monoclinic ZrO$_2$ in #14, H$_\text{i}$-Cl$_\text{O}$ associate, lowest-energy configuration for each charge state | DFT (r2SCAN) (remark: not checked against measurements) | transition level (2+/0) above E$_v$ 3.05 eV | d(E$_T$ − E$_V$)/dp, +2/0 level 10 meV/GPa | rate of change with pressure of E$_C$ − E$_T$ for the (+2/0) level -9 meV/GPa
gaseous SiMeI2, name: diiodo(methyl)silicon | CCSD(T)//ωB97X-D3(BJ) (remark: not checked against measurements) | IP_vert 7.78 eV | adiabatic ionization energy (AIE) 6.95 eV | electron affinity (vertical) 1.72 eV | EA_ad 2.64 eV | anion VDE 3.19 eV
Rh in #225, V$_\text{Rh}$[0] defect | PBEsol on rescaled r2SCAN geometries (remark: not checked against measurements) | formation enthalpy 2.13 eV; vs expt.: Rh (Fm-3m): vacancy formation energy = 1.9 eV (from non-linear high-temperature specific heat, modulation calorimetry)
pristine TiN (100) facet, surface Ti atom (bonded to H and 5 N; 0.1 Å above the adsorbate-free surface's top heavy atom) beside reacted HF (split into F (on Ti) and H (on Ti)), surface concentration Γ = 0.86 nm⁻² | RPBE ΔSCF on r2SCAN+rVV10 geometries (remark: its lab check passed, but had no case like this; other products may be lower) | Ti 2p3/2 CLS relative to the substrate component 0.21 eV